Calculations on silver chloride (AgCl2) (#12) with r2SCAN+rVV10 shifted to the HSE06 gap yield an onset of direct absorption at 10 per μm of 1.63 eV and an efficiency of an ideal solar cell 0.5 μm thick by direct absorption of 30.7 %.
Calculations on terbium iron garnet (Tb3Fe5O12) with r2SCAN+U shifted to the HSE06 gap yield an onset of direct absorption at 10 per μm of 4.14 eV, a direct absorption at 589 nm of 0.00 per μm and an efficiency of an ideal solar cell 0.5 μm thick by direct absorption of 0.2 %.
With r2SCAN shifted to the HSE06 gap, we obtain for CsMoF7 (Pa-3) an onset of direct absorption at 10 per μm of 6.00 eV, a direct absorption at 589 nm of 0.00 per μm and an efficiency of an ideal solar cell 0.5 μm thick by direct absorption of 0.0 %.
With r2SCAN shifted to the HSE06 gap, we obtain for francium potassium ytterbium fluoride (Fr2KYbF6) (#225) an onset of direct absorption at 10 per μm of 10.26 eV, a direct absorption at 589 nm of 0.00 per μm and an efficiency of an ideal solar cell 0.5 μm thick by direct absorption of 0.0 %.
With r2SCAN shifted to the HSE06 gap, we obtain for Li6VO5Cl (F-43m) an onset of direct absorption at 10 per μm of 5.20 eV, a direct absorption at 589 nm of 0.00 per μm and an efficiency of an ideal solar cell 0.5 μm thick by direct absorption of 0.0 %.
Calculations on radium cobalt molybdenum oxide (Ra2CoMoO6) (#225) with r2SCAN+U shifted to the HSE06 gap yield an onset of direct absorption at 10 per μm of 3.53 eV, a direct absorption at 589 nm of 0.00 per μm and an efficiency of an ideal solar cell 0.5 μm thick by direct absorption of 2.5 %.
Calculations on Cr3B7O13I (F-43c) with r2SCAN+U shifted to the HSE06 gap yield an onset of direct absorption at 10 per μm of 5.78 eV, a direct absorption at 589 nm of 0.00 per μm and an efficiency of an ideal solar cell 0.5 μm thick by direct absorption of 0.1 %.
Calculations on YVF6 (Fm-3m) with r2SCAN+U shifted to the HSE06 gap yield an onset of direct absorption at 10 per μm of 7.59 eV, a direct absorption at 589 nm of 0.00 per μm and an efficiency of an ideal solar cell 0.5 μm thick by direct absorption of 0.3 %.
With r2SCAN+rVV10 shifted to the HSE06 gap, we obtain for Ag(HF2)F3 (#2) an onset of direct absorption at 10 per μm of 1.80 eV and an efficiency of an ideal solar cell 0.5 μm thick by direct absorption of 26.3 %.
Calculations on cesium lithium plutonium chloride (Cs2LiPuCl6) (#225) with r2SCAN+rVV10 shifted to the HSE06 gap yield an onset of direct absorption at 10 per μm of 6.19 eV, a direct absorption at 589 nm of 0.00 per μm and an efficiency of an ideal solar cell 0.5 μm thick by direct absorption of 0.0 %.
Calculations on KSrIrH6 (F-43m) with r2SCAN shifted to the HSE06 gap yield an onset of direct absorption at 10 per μm of 5.49 eV, a direct absorption at 589 nm of 0.00 per μm and an efficiency of an ideal solar cell 0.5 μm thick by direct absorption of 0.0 %.
With r2SCAN shifted to the HSE06 gap, we obtain for Rb2ThTeO6 (#225) an onset of direct absorption at 10 per μm of 5.67 eV, a direct absorption at 589 nm of 0.00 per μm and an efficiency of an ideal solar cell 0.5 μm thick by direct absorption of 0.0 %.
Calculations on Ne (Fm-3m) with r2SCAN+rVV10 shifted to the HSE06 gap yield an onset of direct absorption at 10 per μm of 15.26 eV, a direct absorption at 589 nm of 0.00 per μm and an efficiency of an ideal solar cell 0.5 μm thick by direct absorption of 0.0 %.
Calculations on Ba2SmNbO6 (Fm-3m) with r2SCAN shifted to the HSE06 gap yield an onset of direct absorption at 10 per μm of 5.42 eV, a direct absorption at 589 nm of 0.00 per μm and an efficiency of an ideal solar cell 0.5 μm thick by direct absorption of 0.0 %.
With r2SCAN shifted to the HSE06 gap, we obtain for Sr3Y2Ge3O12 (Ia-3d) an onset of direct absorption at 10 per μm of 7.20 eV, a direct absorption at 589 nm of 0.00 per μm and an efficiency of an ideal solar cell 0.5 μm thick by direct absorption of 0.0 %.
Calculations on cesium rubidium gallium fluoride (Cs2RbGaF6) (#225) with r2SCAN shifted to the HSE06 gap yield an onset of direct absorption at 10 per μm of 9.43 eV, a direct absorption at 589 nm of 0.00 per μm and an efficiency of an ideal solar cell 0.5 μm thick by direct absorption of 0.0 %.